We ran hybrid DFT (HSE06) on a defect pair of a Cl atom occupying an O lattice site and a H interstitial defect (Cl(O)–Hᵢ) in monoclinic zirconia in #14 (charge -1, spin 1/2, on the O site with 3 Zr at a mean 2.09 Å, about C1 symmetry, nucleus: Zr with 7 O at 2.05 to 2.34 Å and 1 Cl at 3.28 Å, 4.02 Å from the atom with the most spin) (remark: hardly checked against measurements for such a metal; much of the isotropic part may be the PAW potential's error; the isotropic part is numerically unsure by about 3 MHz; the orbital term is left out, and may be large; the isotropic part lacks core polarization) and found that its ⁹¹Zr isotropic hyperfine coupling constant is 4.06 MHz.